Calculated properties

crystal; space group; case; theory; remark; result
Co2AgPd; P2_1/m; -; PET-OMat-S (machine-learned potential); -; lowest optical phonon at the zone centre (negative if imaginary) 62.19 cm⁻¹
Hf4MoGe3; I4/mcm; -; r2SCAN meta-GGA; -; "elastic constant C33 282.2 GPa; elastic constant C44 46.33 GPa; Poisson's ratio (Hill average) 0.297; longitudinal speed of sound in a polycrystal 4.660 km/s; transverse speed of sound in a polycrystal 2.506 km/s; elastic Debye temperature 318.5 K"
In2Ga2P3As; Pm; -0.75% equibiaxial strain in (001); r2SCAN meta-GGA; -; "hole mass (harmonic mean over directions) 0.175 m_e; energy relative to the unstrained cell 1.432 meV/atom; mean in-plane stress, positive in tension -1.211 GPa"
CdSn2S3; Cmmm; -; PET-OMat-S (machine-learned potential); doubtful: it includes the strain energy of another functional's geometry; energy of formation -0.4 eV/atom
MgZn7S4Se4; P3m1; -; PET-OMat-S (machine-learned potential); -; energy of formation -0.8 eV/atom
C5H7N11O6; P-1; at 3 GPa; r²SCAN+D3(BJ); -; calculated band gap 1.9 eV
TaTi3C2Si2; Pmm2; under 6 GPa pressure; DFT (PBEsol); doubtful: the average over energy may be far from the value at the Fermi level itself, and can even change the other way; density of states within about 0.2 eV of the Fermi level 0.542 states/eV per atom
C2H2N2S; Pnma; under 8 GPa pressure; rVV10; -; lowest optical phonon at the zone centre (negative if imaginary) 27.59 cm⁻¹